Calculated properties

r²SCAN and r²SCAN+rVV10 run on BaGeSe2 in Pmc21 (remark: signs depend on the cell's orientation) finished: electronic contribution to the electro-optic coefficient r51 = 2.44 pm/V, electronic contribution to the electro-optic coefficient r13 = 1.62 pm/V, electronic contribution to the electro-optic coefficient r33 = -0.13 pm/V, electronic contribution to the electro-optic coefficient r42 = 0.40 pm/V, electronic contribution to the electro-optic coefficient r23 = 0.38 pm/V
r²SCAN+rVV10 run on InAlS3 in Cmc21 finished: average volume per atom = 21 Å³/atom